compound & space group & functional & result \\
\hline
KPuP$_{2}$S$_{7}$ & No. 14 & r2SCAN meta-GGA & d$_{NN}$(P–S) 2.01 Å; d$_{NN}$(Pu–S) 2.88 Å; d$_{NN}$(K–S) 3.28 Å \\
LaCoB3O7 & Cmme & r²SCAN+U & ΔH$_{f}$ -2.79 eV atom⁻¹ \\
TaNiRhPt & No. 119 & r2SCAN meta-GGA & Ta 5d electron count per atom (filled states) 3.8; band center ε_5d − E$_{F}$ of occupied Ta states -3.29 eV; Ni 3d electron count per atom (filled states) 8.8; band center ε_3d − E$_{F}$ of occupied Ni states -1.60 eV; Rh 4d electron count per atom (filled states) 8.3; band center ε_4d − E$_{F}$ of occupied Rh states -2.87 eV \\
Ba$_{3}$In$_{2}$P$_{4}$ & No. 58 & r²SCAN+rVV10 & theoretical direct band gap 0.79 eV \\
CsMg$_{4}$SbP$_{2}$ & No. 123 & r²SCAN+rVV10 & ab-plane effective electron mass 0.35 m₀; electron effective mass along [001] 0.38 m₀ \\
Zn12Sn & I4/mmm & r2SCAN meta-GGA & G-modulus 32.0 GPa; E-modulus 84.8 GPa; Poisson coefficient 0.32; mass per unit volume 7.38 g/cm³; inverse volume compressibility 79.7 GPa; universal elastic anisotropy index 0.23 \\
Ge$_{7}$F$_{16}$ & No. 9 & r²SCAN+rVV10 & elastic constant C$_{44}$ 16.1 GPa; elastic constant C$_{55}$ 17.1 GPa; elastic constant C$_{66}$ 9.9 GPa; elastic constant C$_{15}$ -2.6 GPa; elastic constant C$_{25}$ -0.5 GPa; elastic constant C$_{35}$ 2.0 GPa \\
La$_{3}$Ni$_{2}$Ga$_{7}$ & No. 166 & r2SCAN meta-GGA & imaginary part of the interband dielectric function at 0.5 eV 60; imaginary part of the interband dielectric function at 0.75 eV 37; imaginary part of the interband dielectric function at 1 eV 31; imaginary part of the interband dielectric function at 1.25 eV 31; imaginary part of the interband dielectric function at 1.5 eV 31; imaginary part of the interband dielectric function at 2 eV 27 \\